Computed values

formula & symmetry & case & functional & remark & p-projected spin magnetization within the atom's PAW sphere [electrons] \\
\hline
monoclinic HfO2 & P21/c, No. 14 & Y_{Hf} center, charge +1, spin 1, about C1 symmetry, nucleus: O with 3 Hf at 2.05 to 2.16 Å, 2.67 Å from the atom with the most spin & HSE06 hybrid DFT & a lower, rearranged state exists & 0.051 \\
alpha-quartz SiO2 & P3221, No. 154 & nearest-neighbor Mg_{Si}–N_{O} pair, charge +1, spin 1, about C1 symmetry, nucleus: O with 1 N at 1.25 Å and 1 Si at 1.83 Å, 1.25 Å from the atom with the most spin & HSE06 hybrid DFT & - & 0.368 \\